Q: What does HSE06 give for the (100) Cr2NiAg2S6 surface (C2/m) (top layer S, then 2 S, from the bulk band edges)?
A: The electron affinity is 5.23 eV.

Task: estimate the HSE06 result for the (210) cubic ZnO2 surface (top layer a half layer of O, then a half layer of Zn, a half layer of O and O, from the bulk band edges).
Answer: electron affinity 2.19 eV

Task: estimate the r2SCAN+rVV10 result for the (001) C20H26O16Zn2 surface (P-1) (top layer 2 H, then O, from the bulk band edges).
Answer: electron affinity 3.19 eV

Task: estimate the r2SCAN result for the (111) surface of HgWO4 (C2/c) (ending in O over O and O, from the bulk band edges).
Answer: electron affinity 4.92 eV

Task: estimate the r2SCAN result for the (001) BiGaNi2Zr2 surface (I-42d) (top layer Zr, then GaBi, from the bulk band edges).
Answer: electron affinity 3.65 eV

Task: estimate the HSE06 result for the (110) NbTl3Se4 surface (I-43m) (top layer a half layer of Tl, then Se, from the bulk band edges).
Answer: electron affinity 2.90 eV

Task: estimate the HSE06 result for the (0001) surface of dolomite CaMg(CO3)2 (R-3) (ending in half a plane of Mg over CO3, from the bulk band edges).
Answer: electron affinity 0.63 eV

Q: What does r2SCAN give for the (010) Al2SiO5 surface (Pnnm) (top layer AlO2 (out of AlO4), then a half layer of Si, 2 O (out of AlO4) and O, from the bulk band edges)?
A: The electron affinity is 1.70 eV.

Q: What does HSE06 give for the (210) AlIn3As4 surface (P-43m) (top layer a half layer of In, then As, from the bulk band edges)?
A: The electron affinity is 4.33 eV.

Task: estimate the HSE06 result for the (001) Pt2PdCaO6 surface (Cmmm) (top layer a half layer of Pt2O2, then CaPdO4, from the bulk band edges).
Answer: electron affinity 4.46 eV

Task: estimate the HSE06 result for the (001) surface of C22H18CuN10O14S4 (P-1) (ending in O (out of OH) over H, N, O (out of ON), O, half a plane of C, C, N (out of NH), half a plane of C, O, CO, ONH, CO (out of COH) and C, from the bulk band edges).
Answer: electron affinity 4.81 eV

Task: estimate the r2SCAN+rVV10 result for the (100) BaSe3 surface (P-421m) (top layer Se, then BaSe, from the bulk band edges).
Answer: electron affinity 4.31 eV